Relaxed structures from a DFT study of these cases:
- dicarbonyl(methylcyclopentadienyl)(nitrosyl)molybdenum adsorbed on amorphous Ta2O5 with 4.7 OH per nm²
- the reaction O-H* + Mo(MeCp)(CO)2(NO) → O-Mo(CO)2(NO)* + MeCpH (Mo(MeCp)(CO)2(NO) = dicarbonyl(methylcyclopentadienyl)(nitrosyl)molybdenum) on amorphous Ta2O5 with 4.7 OH per nm²
- the reaction Mo(MeCp)(CO)2(NO) → Mo(MeCp)(CO)(NO)* + CO (Mo(MeCp)(CO)2(NO) = dicarbonyl(methylcyclopentadienyl)(nitrosyl)molybdenum) on amorphous Ta2O5 with 4.7 OH per nm²
- the reaction Mo(MeCp)(CO)2(NO) → Mo(CO)2(NO)* + MeCp* (Mo(MeCp)(CO)2(NO) = dicarbonyl(methylcyclopentadienyl)(nitrosyl)molybdenum) on amorphous Ta2O5 with 4.7 OH per nm²

They can include metastable forms and reference structures, such as a clean host or a free molecule. Learned potentials proposed many of the starting structures, and made any amorphous part.

A slab (C7H19MoNO68Ta24), relaxed in r2SCAN+rVV10 with the first 49 atoms held:
120
Lattice="11.1278 0 0 -0.443 11.4116 0 0 0 35" pbc="T T F"
H 3.724 9.519 6
H 2.882 7.387 6.176
O 2.842 9.295 6.318
O 2.924 6.495 6.567
H 0.595 9.244 6.573
H 1.854 0.684 7.546
O 0.745 9.534 7.479
H 6.773 5.905 7.679
O 9.882 7.999 7.74
O 7.698 6.181 7.752
O 4.599 10.292 7.785
O 2.536 0.328 8.125
O 4.84 5.154 8.054
Ta 2.679 9.712 8.248
Ta 3.183 6.081 8.387
O 7.596 0.341 8.471
O 9.711 10.951 8.577
H 5.228 4.592 8.747
O 1.61 5.16 8.701
O 10.525 2.332 8.774
O 10.202 5.142 8.752
Ta 9.133 6.652 8.841
O 3.209 7.957 8.753
Ta 5.841 0.005 9.033
O 1.934 2.64 8.963
Ta 10.502 9.309 9.037
O 4.866 1.625 9.154
Ta 9.224 1.087 9.33
Ta 0.372 3.85 9.551
O 7.918 2.576 9.663
O 1.227 9.526 9.707
Ta 3.028 1.444 9.814
O 8.508 8.423 9.819
O 3.427 10.754 9.916
O -0.254 7.551 10.128
O 3.652 5.792 10.381
O 8.093 5.994 10.474
O 5.946 4.169 10.618
O 5.814 10.594 10.649
Ta 7.89 4.029 10.814
O 9.86 3.814 10.904
O 9.649 0.663 11.041
O 5.704 8.032 10.97
O 10.435 9.963 11.014
O 1.763 1.004 11.234
O 3.557 2.826 11.165
O 1.224 3.877 11.188
Ta 7.494 7.897 11.373
O 2.809 8.551 11.393
Ta 4.325 4.607 11.541
Ta 0.822 8.447 11.552
Ta 4.332 9.587 11.61
Ta -0.206 11.409 12.222
O 1.361 6.784 12.5
O 7.708 9.387 12.495
O -0.07 2.032 12.564
O 8.004 3.528 12.593
O 3.729 11.152 12.63
Ta 1.934 2.71 12.711
O 1.025 9.983 12.691
O 10.313 8.056 12.784
O 2.901 4.639 12.888
O 5.38 5.485 12.895
Ta 10.023 3.594 12.994
O 9.957 5.434 12.984
O 7.718 6.832 13.036
O 4.804 8.895 13.304
O 1.637 0.879 13.695
O 9.78 10.982 13.686
O 3.529 2.364 13.763
O 0.783 3.937 13.82
Ta 1.769 5.838 14.054
Ta 9.671 6.993 14.131
O 7.501 0.225 14.163
Ta 8.211 10.146 14.192
Ta 3.468 0.443 14.253
Ta 6.522 5.879 14.324
O 2.878 7.268 14.717
O 9.409 3.189 14.795
H 3.473 4.116 14.933
O 0.17 6.479 14.993
O 8.763 8.466 15.026
Ta 4.19 8.554 15.103
O 3.069 10.076 15.052
O 5.118 0.852 15.248
O 6.36 4.178 15.203
O 8.347 5.679 15.195
O 5.596 7.056 15.338
O 2.905 4.736 15.418
O 6.148 9.614 15.394
Ta 6.754 0.386 15.967
Ta 8.068 3.774 15.955
H 6.499 9.094 16.13
O 8.281 10.897 16.16
O 2.656 0.971 16.277
O 7.475 2.05 16.485
N 2.675 2.129 16.717
H 8.558 10.343 16.894
O 4.192 8.668 17.084
H 1.667 6.723 17.227
Mo 2.777 3.795 17.324
H 3.463 9.19 17.438
H -0.156 4.787 17.576
O 5.795 11.045 17.64
C 4.669 3.716 17.698
O 8.682 4.314 17.66
H 5.345 10.193 17.749
C 1.735 5.912 17.938
O 5.763 3.724 18.111
C 0.789 4.872 18.086
H 8.138 4.231 18.45
C 2.82 5.677 18.808
H 3.694 6.305 18.904
C 1.31 3.967 19.064
H 0.819 3.073 19.421
C 2.568 4.46 19.534
H 4.43 4.097 20.536
C 3.362 3.937 20.684
H 3.198 2.869 20.823
H 3.072 4.445 21.609

A slab (C7H19MoNO68Ta24), relaxed in r2SCAN+rVV10 with the first 49 atoms held:
120
Lattice="11.1278 0 0 -0.443 11.4116 0 0 0 35" pbc="T T F"
H 3.724 9.519 6
H 2.882 7.387 6.176
O 2.842 9.295 6.318
O 2.924 6.495 6.567
H 0.595 9.244 6.573
H 1.854 0.684 7.546
O 0.745 9.534 7.479
H 6.773 5.905 7.679
O 9.882 7.999 7.74
O 7.698 6.181 7.752
O 4.599 10.292 7.785
O 2.536 0.328 8.125
O 4.84 5.154 8.054
Ta 2.679 9.712 8.248
Ta 3.183 6.081 8.387
O 7.596 0.341 8.471
O 9.711 10.951 8.577
H 5.228 4.592 8.747
O 1.61 5.16 8.701
O 10.525 2.332 8.774
O 10.202 5.142 8.752
Ta 9.133 6.652 8.841
O 3.209 7.957 8.753
Ta 5.841 0.005 9.033
O 1.934 2.64 8.963
Ta 10.502 9.309 9.037
O 4.866 1.625 9.154
Ta 9.224 1.087 9.33
Ta 0.372 3.85 9.551
O 7.918 2.576 9.663
O 1.227 9.526 9.707
Ta 3.028 1.444 9.814
O 8.508 8.423 9.819
O 3.427 10.754 9.916
O -0.254 7.551 10.128
O 3.652 5.792 10.381
O 8.093 5.994 10.474
O 5.946 4.169 10.618
O 5.814 10.594 10.649
Ta 7.89 4.029 10.814
O 9.86 3.814 10.904
O 9.649 0.663 11.041
O 5.704 8.032 10.97
O 10.435 9.963 11.014
O 1.763 1.004 11.234
O 3.557 2.826 11.165
O 1.224 3.877 11.188
Ta 7.494 7.897 11.373
O 2.809 8.551 11.393
Ta 4.321 4.606 11.546
Ta 0.818 8.457 11.55
Ta 4.344 9.566 11.587
Ta 0.224 0.007 12.224
O 1.332 6.796 12.502
O 7.702 9.39 12.493
O -0.075 2.046 12.564
O 8 3.537 12.603
O 3.719 11.109 12.596
Ta 1.948 2.702 12.719
O 1.014 9.99 12.696
O 10.283 8.061 12.762
O 5.381 5.517 12.867
Ta 10.006 3.586 13.024
O 2.928 4.607 12.956
O 9.985 5.421 13.001
O 7.725 6.828 13.025
O 4.872 8.894 13.275
O 1.598 0.88 13.71
O 3.564 2.261 13.67
O 9.758 10.99 13.682
O 0.801 3.922 13.864
Ta 1.727 5.809 14.037
Ta 9.659 7.01 14.121
O 7.478 0.225 14.171
Ta 3.435 0.382 14.204
Ta 8.191 10.149 14.191
Ta 6.525 5.872 14.301
O 3.002 7.148 14.6
O 9.398 3.185 14.826
O 3.012 9.963 14.943
O 0.153 6.542 14.983
Ta 4.205 8.529 15.04
O 8.751 8.473 15.028
O 5.068 0.749 15.248
O 6.318 4.164 15.173
O 8.337 5.658 15.175
O 5.62 7.023 15.352
O 6.152 9.588 15.384
O 2.536 4.965 15.783
Ta 7.994 3.772 15.95
Ta 6.718 0.362 15.973
H 3.334 5.465 15.982
H 6.493 9.065 16.122
O 2.626 0.698 16.238
O 8.261 10.907 16.168
O 7.396 2.05 16.493
N 2.683 1.899 16.559
H 8.515 10.335 16.897
H 10.617 2.572 17.008
O 4.177 8.655 17.023
H -0.089 5.234 17.142
Mo 2.394 3.467 17.308
H 3.416 9.144 17.356
O 5.782 10.997 17.64
C 0.086 3.097 17.741
O 8.323 4.407 17.694
H 5.312 10.151 17.729
C 0.308 4.489 17.816
C 4.251 3.693 17.889
H 0.78 0.41 18.147
O 5.326 3.759 18.333
H 7.71 4.22 18.415
C 0.865 2.462 18.758
C 1.213 4.742 18.879
C 0.884 1 19.058
H 1.582 5.709 19.186
H 1.815 0.712 19.546
C 1.567 3.482 19.46
H 0.057 0.743 19.725
H 2.207 3.33 20.315

A slab (H12O66Ta24), relaxed in r2SCAN+rVV10 with the first 49 atoms held:
102
Lattice="11.1278 0 0 -0.443 11.4116 0 0 0 35" pbc="T T F"
H 3.724 9.519 6
H 2.882 7.387 6.176
O 2.842 9.295 6.318
O 2.924 6.495 6.567
H 0.595 9.244 6.573
H 1.854 0.684 7.546
O 0.745 9.534 7.479
H 6.773 5.905 7.679
O 9.882 7.999 7.74
O 7.698 6.181 7.752
O 4.599 10.292 7.785
O 2.536 0.328 8.125
O 4.84 5.154 8.054
Ta 2.679 9.712 8.248
Ta 3.183 6.081 8.387
O 7.596 0.341 8.471
O 9.711 10.951 8.577
H 5.228 4.592 8.747
O 1.61 5.16 8.701
O 10.525 2.332 8.774
O 10.202 5.142 8.752
Ta 9.133 6.652 8.841
O 3.209 7.957 8.753
Ta 5.841 0.005 9.033
O 1.934 2.64 8.963
Ta 10.502 9.309 9.037
O 4.866 1.625 9.154
Ta 9.224 1.087 9.33
Ta 0.372 3.85 9.551
O 7.918 2.576 9.663
O 1.227 9.526 9.707
Ta 3.028 1.444 9.814
O 8.508 8.423 9.819
O 3.427 10.754 9.916
O -0.254 7.551 10.128
O 3.652 5.792 10.381
O 8.093 5.994 10.474
O 5.946 4.169 10.618
O 5.814 10.594 10.649
Ta 7.89 4.029 10.814
O 9.86 3.814 10.904
O 9.649 0.663 11.041
O 5.704 8.032 10.97
O 10.435 9.963 11.014
O 1.763 1.004 11.234
O 3.557 2.826 11.165
O 1.224 3.877 11.188
Ta 7.494 7.897 11.373
O 2.809 8.551 11.393
Ta 4.311 4.602 11.553
Ta 0.812 8.41 11.566
Ta 4.364 9.528 11.561
Ta -0.217 11.388 12.238
O 1.331 6.796 12.496
O 7.688 9.403 12.47
O 3.807 11.208 12.502
O -0.048 2.019 12.588
O 7.999 3.519 12.587
Ta 1.929 2.742 12.716
O 10.258 8.062 12.739
O 1.011 9.978 12.716
O 2.892 4.66 12.918
O 5.389 5.462 12.902
Ta 10.026 3.598 12.975
O 9.93 5.432 13
O 7.695 6.83 13.024
O 4.838 8.967 13.298
O 3.566 2.377 13.688
O 9.693 11.023 13.681
O 1.681 0.886 13.767
O 0.76 3.951 13.811
O 7.289 0.204 14.093
Ta 3.556 0.456 14.064
Ta 1.75 5.844 14.13
Ta 9.642 7.025 14.113
Ta 8.103 10.188 14.183
Ta 6.508 5.888 14.331
O 2.87 7.37 14.63
O 9.386 3.155 14.763
O 0.133 6.546 14.987
O 8.689 8.493 14.959
Ta 4.153 8.614 15.082
O 3.105 10.19 15.06
O 8.346 5.682 15.19
O 4.988 0.958 15.302
O 6.343 4.23 15.292
O 5.581 7.111 15.279
O 6.207 9.686 15.447
H 3.219 4.2 15.602
O 2.609 4.942 15.596
Ta 8.087 3.778 15.946
Ta 6.659 0.43 15.954
H 6.514 9.177 16.21
O 8.221 10.99 16.156
H 9.391 0.171 16.367
O 7.456 2.07 16.502
O 4.213 8.652 17.046
H 4.447 7.853 17.527
O 8.722 4.333 17.631
O 5.585 11.122 17.583
H 5.06 10.312 17.7
H 9.186 5.145 17.847

A slab (C2H11MoNO69Ta24), relaxed in r2SCAN+rVV10 with the first 49 atoms held:
108
Lattice="11.1278 0 0 -0.443 11.4116 0 0 0 35" pbc="T T F"
H 3.724 9.519 6
H 2.882 7.387 6.176
O 2.842 9.295 6.318
O 2.924 6.495 6.567
H 0.595 9.244 6.573
H 1.854 0.684 7.546
O 0.745 9.534 7.479
H 6.773 5.905 7.679
O 9.882 7.999 7.74
O 7.698 6.181 7.752
O 4.599 10.291 7.785
O 2.536 0.328 8.125
O 4.84 5.154 8.054
Ta 2.679 9.712 8.248
Ta 3.183 6.081 8.387
O 7.596 0.341 8.471
O 9.711 10.951 8.577
H 5.228 4.593 8.747
O 1.61 5.16 8.701
O 10.525 2.332 8.774
O 10.202 5.142 8.752
Ta 9.133 6.652 8.841
O 3.209 7.957 8.753
Ta 5.841 0.005 9.033
O 1.934 2.64 8.963
Ta 10.502 9.309 9.037
O 4.866 1.625 9.154
Ta 9.224 1.087 9.33
Ta 0.371 3.85 9.551
O 7.918 2.576 9.663
O 1.227 9.525 9.707
Ta 3.028 1.444 9.814
O 8.508 8.423 9.819
O 3.427 10.754 9.916
O -0.254 7.551 10.129
O 3.652 5.793 10.381
O 8.093 5.995 10.474
O 5.946 4.169 10.618
O 5.814 10.594 10.649
Ta 7.89 4.029 10.814
O 9.86 3.814 10.904
O 9.649 0.663 11.041
O 5.704 8.032 10.97
O 10.435 9.963 11.014
O 1.763 1.004 11.234
O 3.557 2.826 11.165
O 1.224 3.877 11.188
Ta 7.494 7.897 11.373
O 2.809 8.551 11.393
Ta 4.313 4.603 11.553
Ta 0.806 8.399 11.579
Ta 4.359 9.529 11.566
Ta -0.193 11.407 12.194
O 1.334 6.798 12.509
O 7.726 9.394 12.474
O 3.779 11.212 12.482
O -0.064 2.034 12.55
O 7.988 3.506 12.583
Ta 1.912 2.763 12.724
O 1.028 9.995 12.691
O 10.266 8.067 12.782
O 2.892 4.654 12.931
O 5.384 5.473 12.889
Ta 10.012 3.582 12.993
O 9.92 5.429 12.982
O 7.687 6.833 13.02
O 4.81 9.005 13.336
O 3.535 2.347 13.7
O 9.764 11.065 13.69
O 1.617 0.897 13.751
O 0.743 3.945 13.817
Ta 3.464 0.415 14.035
Ta 9.644 6.97 14.123
O 6.802 11.401 14.147
Ta 1.777 5.854 14.157
Ta 8.25 10.154 14.172
Ta 6.488 5.906 14.333
O 2.851 7.348 14.691
O 9.353 3.117 14.754
O 0.127 6.519 14.996
O 8.683 8.477 14.977
O 2.938 10.155 14.997
Ta 4.13 8.676 15.118
O 8.316 5.657 15.178
O 5.547 7.148 15.235
O 4.87 0.866 15.345
O 6.292 4.232 15.27
H 3.146 4.114 15.62
O 2.592 4.899 15.614
Ta 6.533 0.292 15.917
Ta 8.008 3.706 15.919
O 5.627 9.732 15.955
O 8.123 10.859 16.113
O 7.329 1.984 16.371
H 8.497 10.357 16.844
O 3.83 8.519 17.167
H 3.263 7.834 17.533
O 8.696 4.167 17.598
O 5.641 11.286 17.858
C 6.182 7.125 18.01
Mo 5.779 9.034 18.045
H 8.388 4.895 18.148
O 6.529 6.021 18.051
N 7.491 9.2 18.544
H 6.314 0.456 18.587
O 8.64 9.211 18.816
C 5.3 8.762 19.939
O 5.021 8.609 21.043

A slab (C8H19MoNO69Ta24), relaxed in r2SCAN+rVV10 with the first 49 atoms held:
122
Lattice="11.1278 0 0 -0.443 11.4116 0 0 0 35" pbc="T T F"
H 3.724 9.519 6
H 2.882 7.387 6.176
O 2.842 9.295 6.318
O 2.924 6.495 6.567
H 0.595 9.244 6.573
H 1.854 0.684 7.546
O 0.745 9.534 7.479
H 6.773 5.905 7.679
O 9.882 7.999 7.74
O 7.698 6.181 7.752
O 4.599 10.292 7.785
O 2.536 0.328 8.125
O 4.84 5.154 8.054
Ta 2.679 9.712 8.248
Ta 3.183 6.081 8.387
O 7.596 0.341 8.471
O 9.711 10.951 8.577
H 5.228 4.592 8.747
O 1.61 5.16 8.701
O 10.525 2.332 8.774
O 10.202 5.142 8.752
Ta 9.133 6.652 8.841
O 3.209 7.957 8.753
Ta 5.841 0.005 9.033
O 1.934 2.64 8.963
Ta 10.502 9.309 9.037
O 4.866 1.625 9.154
Ta 9.224 1.087 9.33
Ta 0.372 3.85 9.551
O 7.918 2.576 9.663
O 1.227 9.526 9.707
Ta 3.028 1.444 9.814
O 8.508 8.423 9.819
O 3.427 10.754 9.916
O -0.254 7.551 10.129
O 3.652 5.792 10.381
O 8.093 5.994 10.474
O 5.946 4.169 10.618
O 5.814 10.594 10.649
Ta 7.89 4.029 10.814
O 9.86 3.814 10.904
O 9.649 0.663 11.041
O 5.704 8.032 10.97
O 10.435 9.963 11.014
O 1.763 1.004 11.234
O 3.557 2.826 11.165
O 1.224 3.877 11.188
Ta 7.494 7.897 11.373
O 2.809 8.551 11.393
Ta 0.801 8.465 11.534
Ta 4.33 4.597 11.55
Ta 4.379 9.505 11.613
Ta 0.229 0.015 12.218
O 7.685 9.416 12.446
O 1.235 6.804 12.487
O 3.794 11.188 12.534
O -0.052 2.038 12.572
O 7.986 3.515 12.586
O 10.165 8.083 12.638
Ta 1.932 2.717 12.721
O 0.978 9.979 12.727
O 5.384 5.394 12.944
Ta 9.986 3.574 13.038
O 2.913 4.631 12.982
O 9.983 5.416 13.014
O 7.666 6.797 12.989
O 4.78 8.924 13.342
O 3.556 2.299 13.673
O 9.707 11.123 13.682
O 1.637 0.865 13.76
O 0.807 3.906 13.871
Ta 1.706 5.824 14.002
Ta 9.551 7.053 14.017
Ta 3.5 0.382 14.095
Ta 8.171 10.208 14.131
O 6.707 11.367 14.166
Ta 6.493 5.887 14.378
O 3.015 7.058 14.496
O 9.38 3.184 14.768
O 0.064 6.737 14.897
O 8.6 8.516 14.904
O 2.936 10.057 15.007
O 8.353 5.743 15.166
Ta 4.06 8.543 15.182
O 5.682 7.228 15.253
O 4.858 0.841 15.422
O 6.389 4.353 15.494
Ta 6.602 0.455 16.013
O 5.5 9.737 16.041
O 7.505 2.066 16.137
Ta 8.182 3.915 16.107
O 1.711 5.3 16.063
O 8.017 10.778 16.134
H 1.575 4.359 16.222
H 6.109 9.178 16.539
O 3.631 7.94 16.945
H 8.326 10.212 16.852
O 9.922 4.615 16.972
Mo 0.063 6.495 17.061
H 3.292 7.066 17.165
N 0.81 8.116 17.296
O 1.109 9.224 17.512
C 9.61 7.53 17.589
O 6.332 0.244 17.897
H 9.85 4.416 17.931
O 8.783 8.286 17.88
H 6.58 3.168 18.069
H 9.384 1.485 18.241
H 6.591 5.85 18.168
C 7.465 3.766 18.268
H 5.394 10.956 18.33
C 7.34 5.184 18.576
C 0.421 6.197 18.987
C 8.512 3.242 19.136
C 8.967 1.825 19.196
H 8.133 1.155 19.415
C 8.293 5.497 19.516
C 9.023 4.308 19.85
H 8.471 6.473 19.944
H 9.734 1.697 19.96
O 0.69 6.123 20.102
H 9.834 4.25 20.563

A slab (C8H19MoNO69Ta24), relaxed in r2SCAN+rVV10 with the first 49 atoms held:
122
Lattice="11.1278 0 0 -0.443 11.4116 0 0 0 35" pbc="T T F"
H 3.724 9.519 6
H 2.882 7.387 6.176
O 2.842 9.295 6.318
O 2.924 6.495 6.567
H 0.595 9.244 6.573
H 1.854 0.684 7.546
O 0.745 9.534 7.479
H 6.773 5.905 7.679
O 9.882 7.999 7.74
O 7.698 6.181 7.752
O 4.599 10.292 7.785
O 2.536 0.328 8.125
O 4.84 5.154 8.054
Ta 2.679 9.712 8.248
Ta 3.183 6.081 8.387
O 7.596 0.341 8.471
O 9.711 10.951 8.577
H 5.228 4.592 8.747
O 1.61 5.16 8.701
O 10.525 2.332 8.774
O 10.202 5.142 8.752
Ta 9.133 6.652 8.841
O 3.209 7.957 8.753
Ta 5.841 0.005 9.033
O 1.934 2.64 8.963
Ta 10.502 9.309 9.037
O 4.866 1.625 9.154
Ta 9.224 1.087 9.33
Ta 0.372 3.85 9.551
O 7.918 2.576 9.663
O 1.227 9.526 9.707
Ta 3.028 1.444 9.814
O 8.508 8.423 9.819
O 3.427 10.754 9.916
O -0.254 7.551 10.128
O 3.652 5.792 10.381
O 8.093 5.994 10.474
O 5.946 4.169 10.618
O 5.814 10.594 10.649
Ta 7.89 4.029 10.814
O 9.86 3.814 10.904
O 9.649 0.663 11.041
O 5.704 8.032 10.97
O 10.435 9.963 11.014
O 1.763 1.004 11.234
O 3.557 2.826 11.165
O 1.224 3.877 11.188
Ta 7.494 7.897 11.373
O 2.809 8.551 11.393
Ta 4.321 4.609 11.554
Ta 0.807 8.421 11.553
Ta 4.373 9.52 11.601
Ta -0.208 11.402 12.214
O 1.226 6.778 12.424
O 7.703 9.411 12.46
O 3.748 11.2 12.507
O -0.044 2.032 12.555
O 8.007 3.507 12.588
Ta 1.954 2.709 12.713
O 10.186 8.094 12.71
O 0.994 9.984 12.722
O 2.911 4.591 12.949
O 5.373 5.481 12.904
Ta 10.028 3.584 12.975
O 9.978 5.422 12.995
O 7.684 6.816 12.995
O 4.85 9.032 13.344
O 3.563 2.274 13.687
O 9.711 11.105 13.695
O 1.613 0.873 13.771
O 0.789 3.901 13.856
Ta 1.69 5.791 14.033
Ta 3.456 0.354 14.083
Ta 9.633 7.017 14.083
O 3.007 7.205 14.198
Ta 8.201 10.157 14.152
O 6.728 11.324 14.23
Ta 6.483 5.938 14.337
O 9.392 3.164 14.757
O 0.125 6.666 14.921
O 8.635 8.481 14.967
O 2.871 10.051 14.997
O 8.335 5.665 15.136
Ta 3.98 8.512 15.073
O 6.274 4.32 15.347
O 5.647 7.244 15.253
O 4.825 0.756 15.443
O 2.335 5.312 15.767
Ta 8.035 3.766 15.899
Ta 6.528 0.328 16.052
O 5.437 9.684 16.092
O 8.008 10.753 16.166
O 7.334 2.032 16.251
H 1.766 2.458 16.287
H 2.71 5.983 16.363
H 6.126 9.075 16.381
H 4.135 3.69 16.516
O 3.398 7.794 16.782
H 8.385 10.281 16.912
C 2.443 2.372 17.126
C 3.685 3.049 17.259
O 8.582 4.223 17.618
H 3.708 7.859 17.687
H 9.387 4.717 17.877
O 6.358 0.125 17.96
O -0.177 5.512 18.043
C 2.234 1.598 18.302
N 0.754 4.864 18.392
H 5.506 10.787 18.396
H 1.391 0.956 18.507
C 4.256 2.702 18.521
H 5.851 4.13 18.632
H 6.352 2.441 18.773
Mo 2.185 3.887 18.891
C 5.576 3.159 19.046
C 3.354 1.815 19.159
C 3.191 5.523 19.336
O 3.801 6.484 19.534
H 3.493 1.38 20.138
H 5.568 3.242 20.133
C 1.532 3.753 20.756
O 1.152 3.631 21.834

A slab (C2H11MoNO69Ta24), relaxed in r2SCAN+rVV10 with the first 49 atoms held:
108
Lattice="11.1278 0 0 -0.443 11.4116 0 0 0 35" pbc="T T F"
H 3.724 9.519 6
H 2.882 7.387 6.176
O 2.842 9.295 6.318
O 2.924 6.495 6.567
H 0.595 9.244 6.573
H 1.854 0.684 7.546
O 0.745 9.534 7.479
H 6.773 5.905 7.679
O 9.882 7.999 7.74
O 7.698 6.181 7.752
O 4.599 10.291 7.785
O 2.536 0.328 8.125
O 4.84 5.154 8.054
Ta 2.679 9.712 8.248
Ta 3.183 6.081 8.387
O 7.596 0.341 8.471
O 9.711 10.951 8.577
H 5.228 4.593 8.747
O 1.61 5.16 8.701
O 10.525 2.332 8.774
O 10.202 5.142 8.752
Ta 9.133 6.652 8.841
O 3.209 7.957 8.753
Ta 5.841 0.005 9.033
O 1.934 2.64 8.963
Ta 10.502 9.309 9.037
O 4.866 1.625 9.154
Ta 9.224 1.087 9.33
Ta 0.371 3.85 9.551
O 7.918 2.576 9.663
O 1.227 9.525 9.707
Ta 3.028 1.444 9.814
O 8.508 8.423 9.819
O 3.427 10.754 9.916
O -0.254 7.551 10.129
O 3.652 5.793 10.381
O 8.093 5.995 10.474
O 5.946 4.169 10.618
O 5.814 10.594 10.649
Ta 7.89 4.029 10.814
O 9.86 3.814 10.904
O 9.649 0.663 11.041
O 5.704 8.032 10.97
O 10.435 9.963 11.014
O 1.763 1.004 11.234
O 3.557 2.826 11.165
O 1.224 3.877 11.188
Ta 7.494 7.897 11.373
O 2.809 8.551 11.393
Ta 4.327 4.613 11.552
Ta 0.79 8.414 11.565
Ta 4.365 9.526 11.567
Ta -0.215 11.403 12.223
O 1.255 6.767 12.437
O -0.037 2.034 12.547
O 7.708 9.393 12.479
O 3.776 11.174 12.519
O 7.996 3.517 12.587
Ta 1.947 2.726 12.712
O 10.221 8.07 12.737
O 0.996 9.988 12.712
O 5.375 5.525 12.871
Ta 10.029 3.576 12.991
O 2.921 4.598 12.957
O 9.98 5.414 12.972
O 7.696 6.802 12.982
O 4.878 9.005 13.334
O 3.594 2.277 13.657
O 9.704 11.102 13.7
O 1.625 0.89 13.776
O 0.796 3.913 13.857
Ta 3.475 0.398 14.076
Ta 1.744 5.825 14.056
Ta 9.639 6.971 14.098
Ta 8.203 10.137 14.187
Ta 6.52 5.889 14.315
O 3.023 7.195 14.316
O 6.712 11.271 14.279
O 9.381 3.094 14.73
O 0.139 6.602 14.936
O 8.648 8.439 14.949
Ta 4.022 8.638 15.018
O 2.804 10.038 14.954
O 8.321 5.609 15.111
O 6.257 4.202 15.189
O 5.687 7.188 15.287
O 4.778 0.703 15.496
Ta 7.937 3.58 15.847
O 2.413 5.265 15.829
Ta 6.444 0.088 16.132
O 7.33 1.876 16.23
O 5.355 9.603 16.178
O 7.984 10.622 16.213
H 2.028 4.536 16.324
H 3.222 6.897 16.769
O 3.667 7.764 16.85
H 8.253 9.989 16.886
Mo 5.751 7.77 17.433
O 8.462 4.183 17.545
H 8.698 5.104 17.738
N 7.511 7.533 17.695
O 8.642 7.212 17.847
O 6.363 0.114 18.032
C 5.532 6.014 18.292
H 6.814 0.633 18.7
O 5.404 4.985 18.789
C 5.578 8.585 19.232
O 5.507 9.042 20.28
